clean W(110), reaction AlMe3 → AlMe2* + Me* (AlMe3 = trimethylaluminium) at a full inhibitor layer of butanethiol (bound by BuSH → C4H9S* + ½ H2; 6.1 per nm²), less one molecule per cell,, lateral cell area: 1.48 nm²
functional: r²SCAN+rVV10
remark: not checked against measurements; the inhibitors move aside, over an unknown barrier; the reference layer relaxed to a lower form
reaction energy before product desorption, relative to the separated reactants: -1.30 eV